At the GGA-PBEsol level, Pb₂CuTeO₆ (space group #87) (+2% biaxial strain in the (001) plane, other dimensions held) (remark: doubtful) shows an electron effective mass of 1.75 m_e.
At the GGA-PBE level, ordered Hf₀.₂₅Ti₀.₇₅O₂ (space group #8) (-1% biaxial strain in the (100) plane) (remark: doubtful) shows an electron effective mass of 2.26 m_e.
At the GGA-PBEsol level, GeSi₂O₆ (space group #5) (+1% biaxial strain in the (001) plane) shows an electron effective mass of 0.52 m_e.
According to r²SCAN, NaLaSn₂O₆ (space group #44) has an electron effective mass of 0.40 m_e.